Computed values

With r2SCAN+U, we obtain for WUCsO6 [No. 74] a nearest neighbours (W–O) of 1.91 Å, a nearest neighbours (U–O) of 2.12 Å and a nearest neighbours (Cs–O) of 3.33 Å. Calculations on AuCaSb [No. 186] with DFT-r2SCAN yield a nearest neighbours (Au–Sb) of 2.72 Å and a nearest neighbours (Ca–Au) of 3.19 Å. Calculations on (H3O)CF3SO3 [No. 14] with r2SCAN+rVV10 yield a nearest neighbours (H–O) of 1.00 Å, a nearest neighbours (C–F) of 1.33 Å and a nearest neighbours (S–O) of 1.45 Å. With r2SCAN+rVV10, we obtain for vacancy-ordered double perovskite PdCs2Br6 a nearest neighbours (Pd–Br) of 2.49 Å and a nearest neighbours (Cs–Br) of 3.74 Å.